Simulation summary

Task: estimate the r2SCAN meta-GGA result for an In atom (bonded to 6 O; 3.16 Å from the defect) at an O vacancy holding two H (charge +2; as one H on metal and a hydroxyl; the missing O was bonded to 3 In and 1 Zn; nearest metals In at 2.0 Å, In at 2.3 Å, In at 2.4 Å, Zn at 2.4 Å and Zn at 3.0 Å) in amorphous-phase InGaZnO4 (remark: not checked against measurements; a learned potential made the glass; without the cell's charged background, about 0.2 eV higher per unit of positive charge; with the core hole its sign may differ).
Answer: ΔEB(In 1s, initial state) with respect to the pristine-film In average 0.22 eV and initial-state ΔBE(In 1s) vs. the same atom without the defect 0.12 eV